[r2SCAN+SOC] Ag2InScSe3S (space group No. 1) (remark: doubtful): hole effective mass m_h* harmonically averaged over directions = 0.819 m_0